Task: estimate the HSE06 result for Ba2MgTe3 (Pnma, no. 62).
Answer: calculated least direct gap 2.24 eV and calculated band gap with spin-orbit coupling 1.98 eV

Task: estimate the r2SCAN result for Li28Zr17N32 (Cm).
Answer: density 4.49 g/cm³, energy above competing phases 26 meV/atom and cohesive energy 5.17 eV/atom

Q: What does r2SCAN+rVV10 give for Ag2MnGaSe4 (I-4, no. 82)?
A: The bulk modulus is 58 GPa.

Q: What does r2SCAN+U give for PdCr2O6 (Cmmm, no. 65)?
A: The calculated band gap is 0.00 eV.

Q: What does HSE06 give for KNaMgGeO4 (I-4, no. 82)?
A: The volume is 14.2 Å³ per atom.

Q: What does r2SCAN give for NaB5C (P4mm)?
A: The bulk modulus is 157 GPa.

Task: estimate the r2SCAN+U result for Zn2FeAl3O8 (R-3m, no. 166).
Answer: calculated band gap 2.67 eV

Q: What does PBEsol give for the Ba2Cu2Ga(010) surface (Immm, no. 71)?
A: The surface energy is 0.64 J/m².

Q: What does HSEsol give for Ca2ZnH6 (P4_2/mnm, no. 136)?
A: The volume is 12.5 Å³ per atom.

Q: What does r2SCAN+U ΔSCF, scaled to measurement give for cubic YHO (F-43m)?
A: The estimated energy of Ce³⁺'s lowest 4f-5d absorption is 2.48 eV.

Task: estimate the r2SCAN+rVV10 result for VBO4 (I-4, no. 82).
Answer: energy of formation -2.50 eV per atom

Q: What does r2SCANh give for Zn16ReP7N24 (Cm)?
A: The calculated band gap is 1.68 eV.

Q: What does r2SCAN give for the La3CuSiTe7(10-12) surface (P6_3, no. 173) (remark: perhaps lowered by a distortion)?
A: The surface energy is 0.48 J/m².

Task: estimate the r2SCAN+rVV10 result for W5Mo3TcSb (Cmcm, no. 63).
Answer: volume 16.6 Å³ per atom

Q: What does the study of a defect (r2SCAN+rVV10, against HSE06's band edges, with one trapped carrier's self-interaction removed) give for the point defect Li(Be) in ZnBeS2 (Pna2_1, no. 33)?
A: The defect's formation energy in mid-gap, under the growth that favours it is -0.39 eV.

Task: estimate the r2SCAN result for Na8Mg9Al6SiP16 (P1).
Answer: bulk modulus 45 GPa

Task: estimate the PET-MAD, on structures that it relaxed and DFT didn't result for the Pd4Se(112) surface (P-42_1c, no. 114) (remark: on the PdSe side of (112), next to Pd).
Answer: barrier to splitting gaseous CH4 by a learned potential, which relaxed the structures 0.49 eV, barrier to splitting adsorbed CH4 by a learned potential, which relaxed the structures 0.82 eV, transition-state energy for splitting CH4 by a learned potential, which relaxed the structures 0.49 eV and energy of CH4's fragments side by side by a learned potential, which relaxed the structures 0.17 eV

Task: estimate the r2SCAN+U result for MgNiO2 (P4/mmm).
Answer: density 5.20 g/cm³ and energy above competing phases -5 meV/atom

Task: estimate the r2SCAN+rVV10 result for CsSc13Hf6S32 (P2/m, no. 10).
Answer: energy of formation -2.04 eV per atom

Task: estimate the r2SCAN result for the LaIn2(103) surface (Imma, no. 74).
Answer: work function 3.72 eV

Q: What does r2SCAN+rVV10 give for InGa2AlO6 (Pna2_1, no. 33)?
A: The holes' distance to the next band at their edge is 0.04 eV.

Q: What does HSE06+D3 give for Rb2BaOTe (P2_12_12_1, no. 19)?
A: The net moment is 0.00 μB per atom.

Q: What does r2SCAN give for Mg17AlTe18 (P2/m, no. 10)?
A: The bulk modulus is 29 GPa.

Task: estimate the r2SCAN result for Mg2Al4B2O11 (C2/c, no. 15).
Answer: volume 9.0 Å³ per atom

Task: estimate the r2SCAN result for Sc15Zr21B4C36 (P4/mmm, no. 123).
Answer: volume 12.8 Å³ per atom

Q: What does RPA, on RPBE's structures give for the Ti2TaAl2C2(0001) surface (R-3m, no. 166) (sites: 2)?
A: The adsorption energy of CO in the RPA is -0.67 eV.

Q: What does r2SCAN give for TlHf9TaO21 (P-1, no. 2)?
A: The energy of formation is -3.56 eV per atom.

Task: estimate the r2SCAN result for the RuGe(110) surface (Pm-3m, no. 221).
Answer: work function 4.83 eV

Q: What does r2SCAN give for Hf4ZnN2 (Cmcm, no. 63)?
A: The energy of formation is -1.24 eV per atom.

Q: What does HSE06 give for KZn2ScSe4 (P-3m1, no. 164)?
A: The energy of formation is -1.31 eV per atom.

Task: estimate the r2SCAN result for Mn15FeV4N20 (P4/m, no. 83).
Answer: largest atomic moment 3.47 μB, magnetisation 0.26 T, size of the spin polarisation at Fermi level 46 % and lead of parallel spins over the best other order -110 meV per magnetic atom

Task: estimate the r2SCAN result for the Mg3Mo2O9(102) surface (Pnma, no. 62).
Answer: surface energy 0.57 J/m²